Computed values

thortveitite-type In$_{2}$Ge$_{2}$O$_{7}$ (C2/m), Cu$_{In}$, on 1 of 6 sublattice sites by DFT (PBEsol) → total magnetization of the cell 2 Bohr magnetons, largest local magnetic moment (spin contribution) 0.932 Bohr magnetons
KBiSeTe (R3m), P substituting for Se, 1 in 7 by DFT (PBEsol) (remark: doubtful: the moment doesn't fit the electron count, so bands are partly filled on this k-mesh) → total magnetization of the cell 0.501 Bohr magnetons, largest local magnetic moment (spin contribution) 0.122 Bohr magnetons
tetragonal SrHfO$_{3}$, Ta$_{Hf}$, x_Ta = 25% by r2SCAN meta-GGA (remark: doubtful) → total magnetization of the cell 0.292 Bohr magnetons, largest local magnetic moment (spin contribution) 0.113 Bohr magnetons
paraelectric BaAl$_{2}$O$_{4}$, Pb$_{Al}$, x_Pb = 25% by BLYP → total magnetization of the cell 0.951 Bohr magnetons, largest local magnetic moment (spin contribution) 0.234 Bohr magnetons
tetragonal Zn$_{2}$TiO$_{4}$, Bi$_{Zn}$ (6-fold site), on 1 of 8 sublattice sites by r²SCAN+D3(BJ) → total magnetization of the cell 1 Bohr magnetons, largest local magnetic moment (spin contribution) 0.429 Bohr magnetons
α-BiFeO$_{3}$, Na$_{Fe}$, on 1 of 8 sublattice sites by DFT (PBEsol) → total magnetization of the cell 3 Bohr magnetons, largest local magnetic moment (spin contribution) 3.536 Bohr magnetons
K$_{2}$SrThSe$_{4}$ (P2/m), As$_{Se}$ (next to 3 K, 2 Sr and 1 Th), on 1 of 16 sublattice sites by DFT (PBEsol) → total magnetization of the cell 1 Bohr magnetons, largest local magnetic moment (spin contribution) 0.513 Bohr magnetons
YTiSi$_{2}$O$_{7}$ (C2), neutral V$_{O}$ (site 2 of 4), supercell size: 33 atoms by DFT (PBEsol) → total magnetization of the cell 3 Bohr magnetons, largest local magnetic moment (spin contribution) 0.716 Bohr magnetons
InGaS$_{3}$ (P6$_{1}$), Ru$_{In}$, on 1 of 6 sublattice sites by DFT (PBEsol) (remark: doubtful) → total magnetization of the cell 0.129 Bohr magnetons, largest local magnetic moment (spin contribution) 0.058 Bohr magnetons
AmSb (R$\bar{3}$m), Cd$_{Sb}$, on 1 of 14 sublattice sites by DFT-LDA → total magnetization of the cell 0.000 Bohr magnetons, largest local magnetic moment (spin contribution) 6.187 Bohr magnetons
Mo$_{3}$VTe$_{8}$ (P$\bar{6}$m2), neutral v$_{Te}$ (site 3 of 4), supercell size: 36 atoms by DFT-LDA (remark: doubtful: the moment doesn't fit the electron count, so bands are partly filled on this k-mesh) → total magnetization of the cell 0.883 Bohr magnetons, largest local magnetic moment (spin contribution) 1.177 Bohr magnetons
chalcopyrite MgGeAs$_{2}$, Co$_{Mg}$, on 1 of 8 sublattice sites by r2SCAN meta-GGA → total magnetization of the cell 3 Bohr magnetons, largest local magnetic moment (spin contribution) 2.278 Bohr magnetons
SrMg$_{2}$H$_{6}$ (P4/mmm), Au$_{Mg}$, on 1 of 8 sublattice sites by DFT-LDA (remark: doubtful: the moment doesn't fit the electron count, so bands are partly filled on this k-mesh) → total magnetization of the cell 0.776 Bohr magnetons, largest local magnetic moment (spin contribution) 0.184 Bohr magnetons
Sc$_{2}$FeS$_{4}$ (I4$_{1}$/amd), neutral V$_{Sc}$, supercell size: 28 atoms by HSEsol → total magnetization of the cell 19 Bohr magnetons
PH$_{4}$Br (P4/nmm), neutral V$_{H}$, supercell size: 48 atoms by rVV10 → total magnetization of the cell 1 Bohr magnetons, largest local magnetic moment (spin contribution) 0.137 Bohr magnetons
MgTiTa2O8 (C2), neutral Ti-on-Ta antisite (8-fold site), 24-atom cell by r²SCAN+D3(BJ) → total magnetization of the cell 1 Bohr magnetons, largest local magnetic moment (spin contribution) 0.128 Bohr magnetons
ZnAl$_{2}$O$_{4}$ spinel, Nb$_{Zn}$, on 1 of 8 sublattice sites by DFT-LDA (remark: doubtful: the moment doesn't fit the electron count, so bands are partly filled on this k-mesh) → total magnetization of the cell 2.482 Bohr magnetons, largest local magnetic moment (spin contribution) 1.839 Bohr magnetons
MnNi3Zn2 (P-3m1), Al substituting for Ni (next to 1 Mn and 7 Zn), 1 in 18 by DFT (PBEsol) (remark: doubtful) → total magnetization of the cell 25.15 Bohr magnetons
Ti$_{3}$SiO$_{8}$ (P2/m), neutral V$_{O}$ (site 2 of 4), supercell size: 48 atoms by r2SCAN meta-GGA (remark: doubtful) → total magnetization of the cell 2 Bohr magnetons, largest local magnetic moment (spin contribution) 0.296 Bohr magnetons
RbCdIrCl$_{6}$ (P312), neutral V$_{Cl}$, supercell size: 27 atoms by r2SCAN meta-GGA → total magnetization of the cell 1 Bohr magnetons, largest local magnetic moment (spin contribution) 0.625 Bohr magnetons
WGeAs (C2/m), neutral Ge vacancy, 36-atom cell by DFT (PBEsol) (remark: doubtful) → total magnetization of the cell 0.448 Bohr magnetons, largest local magnetic moment (spin contribution) 0.124 Bohr magnetons
CsK$_{2}$YbP$_{2}$O$_{8}$ (P$\bar{3}$m1), N$_{O}$ (site 1 of 2), on 1 of 16 sublattice sites by r2SCAN meta-GGA (remark: 4f levels left out; 4f moments left out) → total magnetization of the cell 1.001 Bohr magnetons, largest local magnetic moment (spin contribution) 0.565 Bohr magnetons
RaCa$_{2}$Sb$_{2}$ (P$\bar{3}$m1), Te$_{Sb}$, on 1 of 12 sublattice sites by AM05 (remark: doubtful) → total magnetization of the cell 0.932 Bohr magnetons
geikielite (MgTiO$_{3}$), Au$_{Ti}$, on 1 of 14 sublattice sites by TM → total magnetization of the cell 1.003 Bohr magnetons, largest local magnetic moment (spin contribution) 0.388 Bohr magnetons